Calculated properties

formula & space group & case & theory & remark & result \\
\hline
ZrIrP (zirconium iridium phosphide) & P$\bar{6}$2m, No. 189 & (10$\bar{1}$0) slab, 22.1 Å slab & r2SCAN & - & N(E) within ~0.2 eV of E$_F$ 0.493 states/eV per atom \\
intermetallic Mg$_4$Cu$_2$Zn & R$\bar{3}$m, No. 166 & - & N12 & - & N(E) within ~0.2 eV of E$_F$ 0.279 states/eV per atom \\
MoAs2 & C2/m & (110) surface, 9.1 Å film & TASK & - & N(E) within ~0.2 eV of E$_F$ 0.542 states/eV per atom \\
intermetallic Sc$_2$Zr$_2$Ag (110) surface & I4/mmm, No. 139 & 6.7 Å slab & r2SCAN+D3(BJ) & - & N(E) within ~0.2 eV of E$_F$ 1.163 states/eV per atom \\
intermetallic Zr$_4$PtCu & P4/mmm, No. 123 & - & optB88-vdW & - & N(E) within ~0.2 eV of E$_F$ 0.651 states/eV per atom \\
intermetallic CaFeSn$_3$ (100) surface & I4mm, No. 107 & 9.4 Å slab & HSE06 & - & N(E) within ~0.2 eV of E$_F$ 0.420 states/eV per atom; spin polarization near the Fermi level -10.80 % \\
intermetallic CoNi$_3$Cu$_3$ (11$\bar{2}$0) surface & R3m, No. 160 & 6.2 Å slab & r2SCAN & - & N(E) within ~0.2 eV of E$_F$ 0.753 states/eV per atom; spin polarization near the Fermi level -60.76 %; maximum local spin moment 2.121 μ_B \\
MnNi3Ga & C2/c & (010) surface, 12.9 Å film & HSE06 & - & N(E) within ~0.2 eV of E$_F$ 0.287 states/eV per atom; spin polarization near the Fermi level -13.06 %; maximum local spin moment 3.942 μ_B \\
GaSnBi & - & (110) film, about 12 Å thick & r2SCAN & doubtful & N(E) within ~0.2 eV of E$_F$ 0.426 states/eV per atom \\
ScCu$_4$P$_2$ (scandium copper phosphide) & R$\bar{3}$m, No. 166 & (11$\bar{2}$0) slab, 3.9 Å slab & PBEsol & - & N(E) within ~0.2 eV of E$_F$ 0.477 states/eV per atom \\
TaRuCo & P63/mmc & - & BEEF-vdW & - & N(E) within ~0.2 eV of E$_F$ 0.669 states/eV per atom \\
intermetallic RuNi$_8$ (101) surface & I4/mmm, No. 139 & 12.7 Å slab & PBEsol & - & N(E) within ~0.2 eV of E$_F$ 1.607 states/eV per atom; spin polarization near the Fermi level -34.22 %; maximum local spin moment 1.032 μ_B \\
HfCuSi$_2$ (hafnium copper silicide) & P4/nmm, No. 129 & (100) slab, 5.5 Å slab & r2SCAN & - & N(E) within ~0.2 eV of E$_F$ 0.507 states/eV per atom \\
SmVO4 & - & (101) film, about 9 Å thick, with S for the outermost O & PBEsol & - & N(E) within ~0.2 eV of E$_F$ 1.131 states/eV per atom; spin polarization near the Fermi level 100 %; maximum local spin moment 4.964 μ_B \\
CsCo$_3$O$_6$ (cesium cobalt oxide) & C2/m, No. 12 & (100) slab, 9.4 Å slab & PBEsol & - & N(E) within ~0.2 eV of E$_F$ 0.578 states/eV per atom; spin polarization near the Fermi level -37.02 %; maximum local spin moment 0.655 μ_B \\
intermetallic Sc$_5$MnCu$_4$ (110) surface & P4/mmm, No. 123 & 4.5 Å slab & LDA & - & N(E) within ~0.2 eV of E$_F$ 1.094 states/eV per atom; spin polarization near the Fermi level -15.01 %; maximum local spin moment 3.382 μ_B \\
PtSbSe (001) surface & P2$_1$3, No. 198 & 9.5 Å slab & r2SCAN & - & N(E) within ~0.2 eV of E$_F$ 0.348 states/eV per atom \\
SrRuIrSi$_2$ (strontium ruthenium iridium silicide) & I$\bar{4}$m2, No. 119 & - & r2SCAN & - & N(E) within ~0.2 eV of E$_F$ 0.419 states/eV per atom \\
Co2AgCu & R-3m & (11-20) surface, 3.9 Å film & PBEsol & - & N(E) within ~0.2 eV of E$_F$ 1.039 states/eV per atom; spin polarization near the Fermi level -70.19 %; maximum local spin moment 1.904 μ_B \\
intermetallic Ti$_2$Co$_2$Al (100) surface & P4/mbm, No. 127 & 10.1 Å slab & r2SCAN & - & N(E) within ~0.2 eV of E$_F$ 0.664 states/eV per atom \\
intermetallic ScPd$_6$Sn$_2$ (10$\bar{1}$0) surface & P$\bar{6}$2m, No. 189 & 6.5 Å slab & HSE06 & doubtful & N(E) within ~0.2 eV of E$_F$ 0.286 states/eV per atom \\
Mg$_2$PtAg$_3$O$_6$ (magnesium platinum silver oxide) & C2/m, No. 12 & (010) slab, 13.8 Å slab & PBEsol & - & N(E) within ~0.2 eV of E$_F$ 0.559 states/eV per atom \\
intermetallic Sc$_3$Pt$_2$ & - & thin (10$\bar{1}$0)-oriented layer, around 12 angstroms thick, outermost platinum swapped out for palladium & vdW-DF3-opt2 & - & N(E) within ~0.2 eV of E$_F$ 0.851 states/eV per atom \\
intermetallic Sc$_5$Co$_2$In$_4$ (100) surface & Pbam, No. 55 & 11.2 Å slab & r2SCAN & - & N(E) within ~0.2 eV of E$_F$ 0.626 states/eV per atom \\